| crystal | system | functional | remark | A_iso(¹⁷⁷Hf) [MHz] | ¹⁷⁷Hf dipolar HFC A_dip (A∥ = A_iso + 2A_dip) [MHz] |
|---|---|---|---|---|---|
| monoclinic hafnium oxide | tantalum incorporated on the hafnium sublattice complexed with aluminum incorporated on the hafnium sublattice, charge -1, spin 1/2, about C1 symmetry, nucleus: Hf with 7 O at 2.04 to 2.27 Å, 3.45 Å from the atom with the most spin | DD-PBE0 on HSE06 geometries | hardly checked against measurements for such a metal; the isotropic part lacks core polarization | 7.44 | 0.27 |